formula, symmetry, case, theory, remark, result
B4GaP4Sb, I-4, -, PET-OMAD-S (machine-learned potential), -, bulk modulus K 131 GPa
ZrTiAg, P4/mmm, -, DFT (PBEsol), without LO-TO splitting, highest phonon wavenumber at q = 0 (without LO–TO splitting) 254 cm⁻¹
Co2GaGe, Fm-3m, -, MACE-MPA-0 (machine-learned potential), -, VRH shear modulus G 51.25 GPa; isotropic Young's modulus in the Voigt–Reuss–Hill (VRH) scheme 140.9 GPa; elastic stiffness constant C11 229.3 GPa; elastic stiffness constant C12 165.4 GPa; elastic stiffness constant C44 70.32 GPa; Voigt-Reuss-Hill Poisson ratio ν_VRH 0.374
Al3W, P4/mmm, -, DFT (PBEsol), -, "Drude ħω_p (rms average over x, y and z) 6.899 eV; ab-plane unscreened plasma frequency 7.434 eV; c-axis unscreened plasma energy 5.680 eV; ρ0λ averaged over transport directions 8.757 10⁻¹⁶ Ω m²; bulk resistivity × MFP, basal plane 7.736 10⁻¹⁶ Ω m²; bulk resistivity × MFP, c direction 11.90 10⁻¹⁶ Ω m²"
Y2CoCuC, P4/mmm, on the lattice of Y2CoPdC, r2SCAN meta-GGA, -, "average DOS within approximately ±0.2 eV of the Fermi level 0.374 states/eV per atom; maximum atom-resolved spin moment 0.000 μB; Drude ħω_p (rms average over x, y and z) 3.996 eV; ab-plane unscreened plasma frequency 3.526 eV; c-axis unscreened plasma energy 4.800 eV; ρ0λ averaged over transport directions 16.15 10⁻¹⁶ Ω m²"
HfTiNS, P63mc, -, HSE06 hybrid DFT, -, formation enthalpy -1.6 eV atom⁻¹
LiRbTe, P-6m2, -, r2SCAN meta-GGA, -, formation enthalpy -1.2 eV atom⁻¹
Al3In3SbAs5, Cm, -, DFT (PBEsol), -, longitudinal sound speed in the polycrystalline material 4.402 km s⁻¹; aggregate shear-wave velocity VS 2.424 km s⁻¹; Debye temperature from elastic constants 268.6 K